Calculated properties

1. ZnHgCdSe3 (P3m1, No. 156): PBEsol (remark: doubtful) Hill-averaged shear modulus G_H 16.47 GPa, E_VRH 44.91 GPa, elastic stiffness constant C11 78.11 GPa, elastic stiffness constant C12 43.74 GPa, elastic stiffness constant C13 38.92 GPa, elastic stiffness constant C33 94.41 GPa
2. TiRuTe (F-43m): PBEsol calculated bandgap 0.74 eV
3. PbSnPBi (R3m, No. 160): PBE volumetric mass density 6.710 g cm⁻³, avg. NN distance r_NN 2.805 Å, a 4.875 Å, unit cell dimension c 20.41 Å, mean distance between the phosphorus site and the 4 closest atoms 2.782 Å
4. AlGaIn2N4 (P3m1, No. 156), P3m1 ordering, 40% unlike pairs: mBJ calculated bandgap 1.54 eV
5. Fe2Li2CS (P4mm, No. 99): MACE-MPA-0 (machine-learned potential) Hill-averaged shear modulus G_H 37.95 GPa, E_VRH 94.09 GPa, elastic stiffness constant C11 215.4 GPa, elastic stiffness constant C12 55.65 GPa, elastic stiffness constant C13 31.66 GPa, elastic stiffness constant C33 42.46 GPa
6. ordered Ta0.5Nb0.5C (P-6m2, No. 187), (10-10) biaxial strain, ε_∥ = +2.25%, ε_⊥ = 0: AM05 (remark: doubtful: it includes the strain energy of another functional's geometry) strain-induced change in total energy 21.76 meV/atom
7. MgGaAlO4 (Imma), +3% biaxial strain in the (001) plane: PBEsol maximum distance from Al to its first-shell neighbors 1.974 Å, relative change in the (001) interplanar spacing -3.628 %
8. NaLuS2 (R-3m), +4.5% uniaxial strain along [1-100], other dimensions held: r2SCAN strain-induced change in total energy 15.05 meV/atom, uniaxial tensile stress (negative in compression) 4.945 GPa